Simulation summary

With transition-state theory on rev-vdW-DF2//r2SCAN+rVV10, we obtain for the reaction O-GaCl2* + H2O → O-GaCl(OH)* + HCl (co-reactant's ligand exchange; following O-H* + GaCl3 → O-GaCl2* + HCl; the grafted Ga is bonded to one O and one OH of the surface) on α-cristobalite SiO₂(101) at a hydroxyl coverage of 4.9 nm⁻² (one OH per silanol Si) (slab area 1.63 nm² per cell) (remark: r2SCAN+rVV10 missed its lab check on barriers; a higher saddle may lie on the way) a log10 of the rate constant of crossing the barrier in s⁻¹ (from the adsorbed state, 400 °C) of 2.8.